| crystal | symmetry | case | functional | remark | result |
|---|---|---|---|---|---|
| InN (indium nitride) | - | interstitial P (P_i), with the pure elements as reservoirs | HSE06 | an unsure finite-size correction; a lower state may be missing; the guest may have taken a host atom's site; not checked against measurements | formation energy with Fermi level in mid gap -0.08 eV; most stable charge with Fermi level in mid gap 5 e; formation energy with Fermi level at valence band top (charge +5) -1.78 eV |
| bixbyite indium oxide | - | Co at the In position (CoIn), charge +1, spin 1/2, on the In site with 6 O at a mean 2.18 Å, about S6 symmetry, nucleus: Co with 6 O at 1.94 Å, part of the defect and with the most spin | HSE06 | transition-metal guests' couplings missed their lab check; the orbital term is left out, and may be large | isotropic ⁵⁹Co hyperfine coupling a -82.7 MHz; axial ⁵⁹Co hyperfine coupling b (A∥ = a + 2b) 125 MHz |
| a-In-Ga-Zn-O (In:Ga:Zn = 5:1:6) containing an H_i defect | - | 162-atom sample no. 2, Fermi level at the conduction band minimum, against ½H2 | HSE06 | a learned potential made the glass; not checked against measurements | formation energy at the most stable site (charge +1) -1.13 eV; formation energy at the most stable site (charge -1, counting only the hydride at -1) 0.59 eV |
| β-Si3N4(0001) surface with 6.0 F atoms and 6.0 NH groups per nm² | - | etch step (*N)2(*NH)SiF + HCl(g) → (*N)2SiClF···*NH2 (HCl adding across the Si-N back bond (to *NH)), 1.50 nm² cell | r2SCAN+rVV10 | - | length of the new Si-Cl bond in the product 2.23 Å; length of the new N-H bond in the product 1.03 Å |
| perovskite polymorph of SrTiO3 | - | (111) film clamped to the lattice of SrMoO3, space group Cc | HSE06 on r2SCAN+rVV10 geometries | not checked against measurements; functionals give different space groups | calculated band gap 3.59 eV |
| Hf2In5 | P4/mbm, #127 | r2SCAN structure | LAK | - | ballistic conductance per area (across the (001) plane) 0.542 ×10¹⁵ S/m²; ballistic conductance per area (across the (100) plane) 0.217 ×10¹⁵ S/m²; ballistic conductance per area (across the (110) plane) 0.206 ×10¹⁵ S/m²; ballistic conductance per area (across the (101) plane) 0.525 ×10¹⁵ S/m²; ballistic conductance per area (across the (111) plane) 0.508 ×10¹⁵ S/m² |
| gas-phase reaction e + GeCl2(NH2) → NH2⁺ + GeCl2 + 2e | - | - | PBE0-D3(BJ)//ωB97X-D3(BJ) | not checked against measurements | thermochemical threshold energy at 0 K 12.75 eV |
| an extra Pd atom in amorphous Ru50Ta50 | - | relaxed from the largest voids, mean over sites | r²SCAN | a learned potential made the glass | Bader charge of Pd (at rest) -0.87 e; Bader volume of Pd (at rest) 16.9 Å³; magnetic moment of Pd (at rest) 0.0 μB; distance from Pd to its nearest atom (at rest) 2.52 Å |